r2SCAN+rVV10 with HSE06 band edges gives rutile CoF2 (100) on perovskite YScO3 (001) a band offset VBM(CoF2) − VBM(YScO3) of 0.426 eV and a band offset CBM(CoF2) − CBM(YScO3) of -0.910 eV.